- bare Ru(0001) slab, one impact of a neutral 15 eV Ar atom, at normal incidence, aiming point 0.1 Å from the highest Ru atom, line of incidence 0.10 Å from surface Ru and 1.48 Å from Ru at a depth of 2.0 Å, substrate at 0 K, depths relative to the highest substrate atom, positive into the substrate: r²SCAN molecular dynamics (remark: one trajectory, not a mean) potential energy gained by the system at time 68.9 fs 5.56 eV, potential energy gained by the system at time 82.5 fs 5.90 eV, potential energy gained by the system at time 125.5 fs 7.01 eV
- bare W(100) slab, one impact of a neutral 15 eV He atom, normal impact, aim point at in-plane distances of 1.46 and 1.59 Å from two outermost-layer W atoms, sample at 0 K, depths referenced to the topmost host atom, negative outward: r²SCAN molecular dynamics (remark: one trajectory, not a mean) potential energy gained by the system at time 126.9 fs 3.71 eV, potential energy gained by the system at time 168.9 fs 3.76 eV
- rearranged form of amorphous SiO2 with F, one impact of a neutral 25 eV Ar atom, incident along the normal, aimed at a point 0.1 Å from the middle of the widest gap between the top atoms, on a line that passes 1.84 Å from F 0.5 Å below the top and 1.56 Å from O 1.2 Å below the top, slab at 0 K, depths below the host's highest atom, negative above it: r²SCAN molecular dynamics (remark: the total energy wasn't well conserved; one trajectory, not a mean; a learned potential made the glass) potential energy gained by the system at time 39.8 fs 4.03 eV, potential energy gained by the system at time 47 fs 7.48 eV, potential energy gained by the system at time 55.6 fs 12.64 eV, potential energy gained by the system at time 118 fs 14.94 eV, potential energy gained by the system at time 224.2 fs 13.80 eV, potential energy gained by the system at time 335.9 fs 10.86 eV
- β-Si3N4(0001) with 6.0 NH2 and 6.0 NH per nm², then modified (NH2 replaced by Cl: 0.7 per nm²), recoil ejection of Cl from the surface, kick along the outward normal to the Cl atom, which has 1 Cl-Si bond to the surface and lies 0.48 Å below the highest atom, 1.50 nm² cell at 0 K, one trajectory after a recoil of 6.45 eV: r²SCAN molecular dynamics (remark: the fragment may still share charge with the slab where its flight was stopped) potential energy gained by the system at time 8.8 fs 0.74 eV, potential energy gained by the system at time 19.3 fs 1.83 eV, potential energy gained by the system at time 29.8 fs 2.58 eV, potential energy gained by the system at time 40.3 fs 3.03 eV, potential energy gained by the system at time 52.3 fs 3.31 eV
- bare Pt(111) slab, one impact of a neutral 6.8 eV Xe atom, target at 0 K, bombarded at 30° to the normal, line of incidence 1.73 and 1.21 Å from two Pt atoms in the top surface plane, depth zero at the highest host atom, negative on the vacuum side: r²SCAN molecular dynamics (remark: one trajectory, not a mean) potential energy gained by the system at time 119.4 fs 3.68 eV, potential energy gained by the system at time 161.4 fs 2.59 eV, potential energy gained by the system at time 197.4 fs 2.34 eV, potential energy gained by the system at time 233.4 fs 2.85 eV, potential energy gained by the system at time 305.4 fs 2.24 eV, potential energy gained by the system at time 341.4 fs 1.53 eV
- graphite(0001) surface, one impact of a neutral 30 eV Ar atom, incident along the normal, aimed at a point 0.1 Å from the highest C atom, on a line that passes 0.10 Å from C at the top and 1.36 Å from C at the top, slab at 0 K, depths below the host's highest atom, negative above it: r²SCAN molecular dynamics (remark: one trajectory, not a mean) potential energy gained by the system at time 67.8 fs 14.84 eV, potential energy gained by the system at time 83.1 fs 12.23 eV, potential energy gained by the system at time 95.7 fs 13.09 eV, potential energy gained by the system at time 108 fs 16.40 eV, potential energy gained by the system at time 149.4 fs 6.60 eV
- pristine monoclinic HfO₂(1̄11), one impact of a neutral 25 eV Ar atom, incidence ⊥ surface, O 0.83 Å off the incident axis at depth 1.0 Å, Hf 1.46 Å off it at depth 1.5 Å, slab T = 0 K, depth from the top host atom (+ below, − above): r²SCAN molecular dynamics (remark: one trajectory, not a mean) potential energy gained by the system at time 37.7 fs 14.32 eV, potential energy gained by the system at time 53.6 fs 13.31 eV, potential energy gained by the system at time 78.8 fs 14.63 eV, potential energy gained by the system at time 102.8 fs 14.84 eV, potential energy gained by the system at time 144.8 fs 14.35 eV, potential energy gained by the system at time 165.8 fs 14.56 eV
- (100)-oriented Si slab with a 2×1 reconstruction and every dimer atom singly terminated by Cl, recoil ejection of SiCl from the surface, 1.18 nm² cell, 0 K, one simulation of a 9.525 eV kick along the outward normal to the whole SiCl unit, which is anchored by 3 Si-Si bonds and whose Si sits 1.94 Å below the top atom: r²SCAN molecular dynamics potential energy gained by the system at time 120.16 fs 7.16 eV, potential energy gained by the system at time 153.35 fs 7.28 eV
- clean Si₀.₅Ge₀.₅(100)-p(2×2) surface with buckled dimers, recoil ejection of Si from the surface, kick 50° from the outward normal at a random open azimuth to the Si atom, which has 3 Si-Ge bonds to the surface and lies 0.88 Å below the highest atom, 1.22 nm² cell at 0 K, one trajectory after a recoil of 7.029 eV: r²SCAN molecular dynamics potential energy gained by the system at time 115.31 fs 5.57 eV, potential energy gained by the system at time 148.07 fs 5.63 eV
- bare Cu(111) slab, one impact of a neutral 35 eV Ar atom, normal impact, aim point at in-plane distances of 0.71 and 1.90 Å from two outermost-layer Cu atoms, sample at 0 K, depths referenced to the topmost host atom, negative outward: r²SCAN molecular dynamics (remark: one trajectory, not a mean) potential energy gained by the system at time 1 fs -0.03 eV, potential energy gained by the system at time 6 fs -0.02 eV, potential energy gained by the system at time 11 fs 0.19 eV, potential energy gained by the system at time 16 fs 1.36 eV, potential energy gained by the system at time 21.3 fs 9.42 eV, potential energy gained by the system at time 25.2 fs 18.34 eV
- monolayer of MoS2, one impact of a neutral 25 eV H atom, incident along the normal, aimed at a point 0.1 Å from the highest Mo atom, on a line that passes 1.77 Å from S at the top and 1.80 Å from S at the top, slab at 0 K, depths below the host's highest atom, negative above it: r²SCAN molecular dynamics (remark: one trajectory, not a mean) potential energy gained by the system at time 53.7 fs 0.58 eV
- bare monoclinic ZrO2(-111), recoil ejection of O from the surface, kick along the outward normal to the O atom, which has 2 O-Zr bonds to the surface and is outermost, 1.33 nm² cell at 0 K, one trajectory after a recoil of 10.6 eV: r²SCAN molecular dynamics potential energy gained by the system at time 56.7 fs 8.75 eV, potential energy gained by the system at time 69.41 fs 8.91 eV